HSE06 with spin-orbit coupling predicts that NaAgSnTe2 (space group Pnma) has an E_g,dir − E_g (HSE06+SOC) of 0.16 eV and a decrease in the HSE06 bandgap on including SOC of 0.07 eV.
HSE06 with spin-orbit coupling gives GaSi2As (space group R3m) an E_g,dir − E_g (HSE06+SOC) of 0.37 eV and a decrease in the HSE06 bandgap on including SOC of 0.08 eV.
HSE06 with spin-orbit coupling predicts that SnBaAs2 (space group I-42d) has an E_g,dir − E_g (HSE06+SOC) of 0.03 eV and a decrease in the HSE06 bandgap on including SOC of 0.02 eV.
HSE06 with spin-orbit coupling gives GaSi3Sb (space group Cc) an E_g,dir − E_g (HSE06+SOC) of 0.76 eV and a decrease in the HSE06 bandgap on including SOC of 0.06 eV.
HSE06 with spin-orbit coupling gives CuInTeS (space group Cc) an E_g,dir − E_g (HSE06+SOC) of 0.01 eV and a decrease in the HSE06 bandgap on including SOC of 0.12 eV.
HSE06 with spin-orbit coupling gives Nb2BaO4 (space group Cmm2) an E_g,dir − E_g (HSE06+SOC) of 0.00 eV and a decrease in the HSE06 bandgap on including SOC of 0.00 eV.
HSE06 with spin-orbit coupling gives Sr4Sb2O (space group I-42d) an E_g,dir − E_g (HSE06+SOC) of 0.00 eV and a decrease in the HSE06 bandgap on including SOC of 0.02 eV.
HSE06 with spin-orbit coupling predicts that Na2TaNbO4 (space group Pmma) has an E_g,dir − E_g (HSE06+SOC) of 0.09 eV and a decrease in the HSE06 bandgap on including SOC of 0.03 eV.
HSE06 with spin-orbit coupling predicts that BiRbTe2 (space group R-3m) has an E_g,dir − E_g (HSE06+SOC) of 0.11 eV and a decrease in the HSE06 bandgap on including SOC of 0.77 eV.
HSE06 with spin-orbit coupling predicts that Pb2O3 (dilead trioxide) (space group P-31m) has an E_g,dir − E_g (HSE06+SOC) of 0.44 eV and a decrease in the HSE06 bandgap on including SOC of 0.07 eV.
HSE06 with spin-orbit coupling predicts that InLiOF2 (space group Pnma) has an E_g,dir − E_g (HSE06+SOC) of 0.00 eV and a decrease in the HSE06 bandgap on including SOC of 0.00 eV.
HSE06 with spin-orbit coupling predicts that TaCuO3 (space group R-3c) has an E_g,dir − E_g (HSE06+SOC) of 0.02 eV and a decrease in the HSE06 bandgap on including SOC of 0.04 eV.
HSE06 with spin-orbit coupling predicts that Pb2SrS3 (space group C2/m) has an E_g,dir − E_g (HSE06+SOC) of 0.00 eV and a decrease in the HSE06 bandgap on including SOC of 0.50 eV.
HSE06 with spin-orbit coupling gives GaCuTeS (space group Cc) an E_g,dir − E_g (HSE06+SOC) of 0.00 eV and a decrease in the HSE06 bandgap on including SOC of 0.08 eV.
HSE06 with spin-orbit coupling predicts that NaBiTeS (space group R3m) has an E_g,dir − E_g (HSE06+SOC) of 0.00 eV and a decrease in the HSE06 bandgap on including SOC of 0.94 eV.
HSE06 with spin-orbit coupling gives Pb5O6 (space group R3c) an E_g,dir − E_g (HSE06+SOC) of 0.00 eV and a decrease in the HSE06 bandgap on including SOC of 0.12 eV.
HSE06 with spin-orbit coupling gives SnCdCu2Te2Se2 (space group Fmm2) an E_g,dir − E_g (HSE06+SOC) of 0.00 eV and a decrease in the HSE06 bandgap on including SOC of 0.12 eV.
HSE06 with spin-orbit coupling predicts that Bi2Mg2Ba (space group P-3m1) has an E_g,dir − E_g (HSE06+SOC) of 0.00 eV and a decrease in the HSE06 bandgap on including SOC of 0.64 eV.
HSE06 with spin-orbit coupling predicts that kesterite ZnCu2SiTe4 has an E_g,dir − E_g (HSE06+SOC) of 0.17 eV and a decrease in the HSE06 bandgap on including SOC of 0.22 eV.
HSE06 with spin-orbit coupling gives In7AsP6 (space group I-4m2) an E_g,dir − E_g (HSE06+SOC) of 0.00 eV and a decrease in the HSE06 bandgap on including SOC of 0.06 eV.
HSE06 with spin-orbit coupling predicts that SnCdAg2SeS3 (space group Cm) has an E_g,dir − E_g (HSE06+SOC) of 0.00 eV and a decrease in the HSE06 bandgap on including SOC of 0.01 eV.
HSE06 with spin-orbit coupling gives Be4Si3BC3N (space group P6_3mc) an E_g,dir − E_g (HSE06+SOC) of 2.27 eV and a decrease in the HSE06 bandgap on including SOC of 0.01 eV.
HSE06 with spin-orbit coupling predicts that PdZr2S4 (space group C2/m) has an E_g,dir − E_g (HSE06+SOC) of 0.00 eV and a decrease in the HSE06 bandgap on including SOC of 0.01 eV.
HSE06 with spin-orbit coupling predicts that NaKCsBP2 (space group P4/nmm) has an E_g,dir − E_g (HSE06+SOC) of 0.06 eV and a decrease in the HSE06 bandgap on including SOC of 0.02 eV.
HSE06 with spin-orbit coupling predicts that In3Al7Sb10 (space group C222) has an E_g,dir − E_g (HSE06+SOC) of 0.07 eV and a decrease in the HSE06 bandgap on including SOC of 0.23 eV.
HSE06 with spin-orbit coupling gives Be2HgTe3 (space group Cmc2_1) an E_g,dir − E_g (HSE06+SOC) of 0.03 eV and a decrease in the HSE06 bandgap on including SOC of 0.18 eV.
HSE06 with spin-orbit coupling gives KSnSbO3 (space group P213) an E_g,dir − E_g (HSE06+SOC) of 0.01 eV and a decrease in the HSE06 bandgap on including SOC of 0.16 eV.
HSE06 with spin-orbit coupling gives Ga2CuAsS2 (space group I-4m2) an E_g,dir − E_g (HSE06+SOC) of 0.00 eV and a decrease in the HSE06 bandgap on including SOC of 0.03 eV.
HSE06 with spin-orbit coupling predicts that Ag3SbSe4 (space group I-42m) has an E_g,dir − E_g (HSE06+SOC) of 0.00 eV and a decrease in the HSE06 bandgap on including SOC of 0.09 eV.
HSE06 with spin-orbit coupling gives AlCuTeS (space group Cc) an E_g,dir − E_g (HSE06+SOC) of 0.00 eV and a decrease in the HSE06 bandgap on including SOC of 0.06 eV.
HSE06 with spin-orbit coupling predicts that BeSi3As2 (space group Cmc2_1) has an E_g,dir − E_g (HSE06+SOC) of 0.05 eV and a decrease in the HSE06 bandgap on including SOC of 0.08 eV.
HSE06 with spin-orbit coupling gives BeAl2C2 (space group P63/mmc) an E_g,dir − E_g (HSE06+SOC) of 1.70 eV and a decrease in the HSE06 bandgap on including SOC of 0.00 eV.